BEEF-vdW on rev-vdW-DF2 geometries predicts that an ordered monolayer of C6H6O (R-OH → RO* + ½ H2, R = phenyl) on (111) face of bare gold (Γ = 3.92 molecules nm⁻², 2/cell) (remark: this kind of calculation missed its lab check; such changes were mostly too negative; without the herringbone reconstruction) has a change in work function after coating (Δφ) of -0.40 eV.
r2SCAN+rVV10 on rev-vdW-DF2 geometries gives an ordered monolayer of the thiol C18H38S (R-SH → RS* + ½ H2, R = octadecyl) on (110) face of bare copper (Γ = 4.46 molecules nm⁻², 2/cell) (remark: this kind of calculation missed its lab check; without the metal adatoms that real thiolates bind; such changes were mostly too negative; a thicker slab binds a little more weakly) a change in work function after coating (Δφ) of -0.60 eV.
optB88-vdW on rev-vdW-DF2 geometries gives an ordered monolayer of the alcohol C18H38O (R-OH → RO* + ½ H2, R = octadecyl) on (111) face of bare rhodium (Γ = 4.02 molecules nm⁻², 1/cell) (remark: this kind of calculation missed its lab check; such changes were mostly too negative; noisy by about 0.05 eV) a change in work function after coating (Δφ) of -2.01 eV.
rev-vdW-DF2 predicts that an ordered monolayer of the thiol C6H6S (R-SH → RS* + ½ H2, R = phenyl) on bare ZrN(100) (3.82 molecules per nm², 2 per cell) (remark: this kind of calculation missed its lab check; such changes were mostly too negative) has a change in work function after coating (Δφ) of 0.96 eV.
optB88-vdW on rev-vdW-DF2 geometries gives an ordered monolayer of the alcohol C18H38O (R-OH → RO* + ½ H2, R = octadecyl) on bare Co(0001) (3.81 molecules per nm², 1 per cell) (remark: this kind of calculation missed its lab check; such changes were mostly too negative; noisy by about 0.05 eV) a change in work function after coating (Δφ) of -1.81 eV.
optB88-vdW on rev-vdW-DF2 geometries gives an ordered monolayer of the phosphonic acid C18H39O3P (R-PO(OH)2 → RPO3H* + H*, R = octadecyl, H* on a surface anion) on bare rutile TiO2(110) (5.23 molecules per nm², 2 per cell) (remark: this kind of calculation missed its lab check; sensitive to the slab's thickness; such changes were mostly too negative; not every molecule is bonded to the surface; protons moved, so the layer isn't quite the equation's product) a work function change upon coating (vacuum level shift, no band bending) of -1.60 eV.
optB88-vdW on rev-vdW-DF2 geometries gives an ordered monolayer of the thiol C10H5F17S (R-SH → RS* + H*, R = 1H,1H,2H,2H-perfluorodecyl, H* on a surface anion) on bare tetragonal SrTiO3(001), SrO-ended (Γ = 1.65 molecules nm⁻², 1/cell) (remark: this kind of calculation missed its lab check; such changes were mostly too negative) a work function change upon coating (vacuum level shift, no band bending) of 0.95 eV.
r2SCAN+rVV10 on rev-vdW-DF2 geometries gives an ordered monolayer of the silanetriol C4H12O3Si (O-H* + R-Si(OH)3 → O-Si(OH)2R* + H2O, R = butyl) on 4H-SiC(0001):OH, with a 1:1 ratio of OH to top-layer Si atoms (Γ = 4.88 molecules nm⁻², 2/cell) (remark: this kind of calculation missed its lab check; on the hexagonally stacked one of this polytype's two terraces; such changes were mostly too negative; the silanes aren't cross-linked; the uncoated slab has two close forms, which differ in work function) a work function change upon coating (vacuum level shift, no band bending) of -0.26 eV.
r2SCAN+rVV10 on rev-vdW-DF2 geometries predicts that an ordered monolayer of the thiol C8H18S (R-SH → RS* + ½ H2, R = octyl) on (10-10) face of bare ruthenium (Γ = 4.36 molecules nm⁻², 1/cell) (remark: this kind of calculation missed its lab check; such changes were mostly too negative) has a change in work function after coating (Δφ) of -1.01 eV.
BEEF-vdW on rev-vdW-DF2 geometries predicts that an ordered monolayer of the sulfonic acid C6H6O3S (R-SO3H → RSO3* + ½ H2, R = phenyl) on bare Ta(110) (4.35 molecules per nm², 2 per cell) (remark: this kind of calculation missed its lab check; such changes were mostly too negative; its size may be too small, as electrons may leak into the layer) has a change in work function after coating (Δφ) of -3.00 eV.
r2SCAN+rVV10 on rev-vdW-DF2 geometries predicts that an ordered monolayer of the phosphonic acid C18H39O3P (R-PO(OH)2 → RPO3* + H2, R = octadecyl) on (111) face of bare silver (Γ = 4.63 molecules nm⁻², 1/cell) (remark: this kind of calculation missed its lab check; such changes were mostly too negative) has a change in work function after coating (Δφ) of 0.69 eV.
r2SCAN+rVV10 on rev-vdW-DF2 geometries gives an ordered monolayer of the phosphonic acid C18H39O3P (R-PO(OH)2 → RPO3* + H2, R = octadecyl) on bare Ni(111) (3.85 molecules per nm², 1 per cell) (remark: this kind of calculation missed its lab check; such changes were mostly too negative) a change in work function after coating (Δφ) of -0.33 eV.
optB88-vdW on rev-vdW-DF2 geometries gives an ordered monolayer of the alcohol C8H18O (R-OH → RO* + ½ H2, R = octyl) on bare NiAl(110) (4.33 molecules per nm², 1 per cell) (remark: this kind of calculation missed its lab check; such changes were mostly too negative; noisy by about 0.05 eV) a change in work function after coating (Δφ) of -1.90 eV.
optB88-vdW on rev-vdW-DF2 geometries gives an ordered monolayer of the phosphonic acid C12H11O3P (R-PO(OH)2 → RPO3H* + ½ H2, R = biphenyl-4-yl) on (111) face of bare aluminum (Γ = 3.63 molecules nm⁻², 1/cell) (remark: this kind of calculation missed its lab check; such changes were mostly too negative; noisy by about 0.05 eV; a thicker slab binds a little more weakly) a change in work function after coating (Δφ) of -1.63 eV.
r2SCAN+rVV10 on rev-vdW-DF2 geometries predicts that an ordered monolayer of the amine C10H6F17N (R-NH2 → RNH2*, R = 1H,1H,2H,2H-perfluorodecyl) on bare θ-TaN(0001), ending in Ta (3.84 molecules per nm², 2 per cell) (remark: this kind of calculation missed its lab check; such changes were mostly too negative) has a change in work function after coating (Δφ) of -1.19 eV.
BEEF-vdW on rev-vdW-DF2 geometries gives an ordered monolayer of the alkene C14H28 (Si-H* + R-CH=CH2 → Si-CH2CH2R*, R = dodecyl) on Si(110), with one H on each top Si atom (3.19 molecules per nm², 2 per cell) (remark: this kind of calculation missed its lab check; such changes were mostly too negative) a work function change upon coating (vacuum level shift, no band bending) of -0.52 eV.